First-principles data

Sc2IrAl3 (space group R-3m) by DFT-r2SCAN => resistivity × MFP, worst axis 14.0 ×10⁻¹⁶ Ω m²
CuAg3Zn4 (space group P4/mmm) by DFT-r2SCAN => Cu 3d contribution to N(EF) in states per eV per Cu atom 0.062, Ag 4d contribution to N(EF) in states per eV per Ag atom 0.034, Zn 3d contribution to N(EF) in states per eV per Zn atom 0.005
Sc2Co5InSi2 (space group P4/mbm) by DFT-r2SCAN => dNN(Co–Si) 2.24 Å, dNN(Co–In) 2.67 Å, dNN(Sc–Si) 2.69 Å
orthorhombic La-Mn-Ni compound La2MnNi9 (space group Cmmm) by DFT-r2SCAN => site-resolved magnetic moment (La) -0.09 Bohr magnetons, site-resolved magnetic moment (Mn) 3.59 Bohr magnetons
wilhelmkleinite (ZnFe2(AsO4)2(OH)2) by r²SCAN+U => ⟨q_Bader⟩(Zn) 1.42 e, ⟨q_Bader⟩(Fe) 2.01 e, ⟨q_Bader⟩(H) 0.62 e, ⟨q_Bader⟩(As) 2.88 e, ⟨q_Bader⟩(O) -1.24 e
monoclinic lanthanum oxyorthosilicate (La2SiO5) (space group C2/c) by DFT-r2SCAN => effective hole mass mh along the reciprocal axis a* 1.1 m₀, hole effective mass along c 6.1 m₀, effective mass of holes in the b direction 8.9 m₀
AgPtIO6 (space group P-31c) by DFT-r2SCAN => O 2p electron count per atom (filled states) 4.8, oxygen 2p band centre (filled states only, valence band top at zero) -4.06 eV
monoclinic MnAl2I6Cl2 (space group C2/m) by r²SCAN+U+rVV10 => valence-band separation Ev1 − Ev2 within the VBM spin channel 0.06 eV